rutile TiO2 [P42/mnm], vacancy of Ti, charge -1, spin 1/2, about C1 symmetry, nucleus: O with 1 O at 1.30 Å and 1 Ti at 2.24 Å, part of the defect and with the most spin / HSE06 (remark: this charge is never the stable one; the state is in doubt) / atomic p spin population ρp (PAW sphere) 0.463 electrons
AlN(10-10), with one F on each top Al and one H on each top N, after replacing 4.3 N per nm² by 3 F each, reaction N(surface) + 3 HF(g) → 3 F(surface) + NH3(g), lateral cell area of 0.93 nm² / r2SCAN+rVV10 (remark: not checked against measurements; a rebuilt layer, which a real surface needn't reach) / mean energy of reaction for building up this coverage from zero -3.15 eV / average reaction energy from 3.2 per nm² to this coverage -4.24 eV
a free-standing (010) film of 8 cation layers cut from non-polar orthorhombic (Pbcn) Hf0.5Zr0.5O2, indexed on a 4.9 × 5.7 × 5.2 Å cell, Hf and Zr in alternate planes, bare / r2SCAN+rVV10 (remark: not checked against measurements; the k-mesh can miss a band edge) / EA (bulk band edge, higher-vacuum-level surface) 2.90 eV / χ (bulk CBM, lower-E_vac side) 2.42 eV
homogeneous gas reaction in which MoO2Br2 and Zn(C2H5)2 swap ligands to yield MoO2(C2H5)Br and Zn(C2H5)Br / ωB97M-V//ωB97X-D3(BJ) / κ_Eckart (highest TS, 100 °C) 1 / κ_Eckart (highest TS, 200 °C) 1 / κ_Eckart (highest TS, 300 °C) 1 / κ_Eckart (highest TS, 400 °C) 1